First-principles data

| formula | system | functional | shortest Y bond length at the most stable site at the domain wall [angstrom] | QTAIM (Bader) net charge of Y at its lowest-energy position at the domain wall [e] | d_min(Y) in the preferred domain [angstrom] | Bader charge on Y in the energetically favored domain [e] |
|---|---|---|---|---|---|---|
| Y in place of Hf at the 180° domain wall on (010) in polar orthorhombic (Pca21) HfO2 | with the tetragonal pattern reversed and the polar layers in register, which is locally Pbca, at +1% biaxial strain across the polar axis, charge -1, defect at (0, 0, 0) of the non-polar parent's cell, one defect per 53 Å² of wall | r2SCAN+rVV10 | 2.17 | 2.25 | 2.17 | 2.25 |
| Y dopant on the Al sublattice at the (10-10)-plane 180° domain wall in wurtzite AlN | zigzag IDB*, εxx = εyy = +2% with z along the polar axis, charge q = 0, 1 defect per 93 Å² of domain wall | r2SCAN+rVV10 | 2.17 | 1.99 | 2.17 | 1.98 |
| Y_Zr–V_O complex at the 180° (010) domain wall in orthorhombic Pca2_1 ZrO2 | for a complex in the +1 charge state at (0, 0, 0) and (-0.25, -0.25, -0.25) of the nonpolar parent cell, one per 54 Å² of wall, 3-fold oxygen site, tetragonal distortion unreversed, polar layers in registry | r2SCAN+rVV10 | 2.20 | 2.24 | 2.12 | 2.22 |